Simulation summary

ωB97M-V/SMD//B3LYP-D4 with no outer waters run on Fe(C6H5O7)(OH)(H2O)2⁻ (aq), octahedral, sextet, ligand bound by 1 alcohol O and 2 carboxyl O, protonated at carboxyl O; ligand, in any protonation state: citrate finished: Wiberg bond order from Fe to the ligand's alcohol O = 0.42, lowest Fe–O(carboxyl) Wiberg bond index = 0.22, greatest Wiberg BO of any Fe–O(carboxy) bond = 0.27, Fe-OH bond order (Wiberg) = 0.54, lowest Fe–OH2 Wiberg bond index = 0.16, highest Wiberg bond index (WBI) between Fe and a coordinated water molecule = 0.17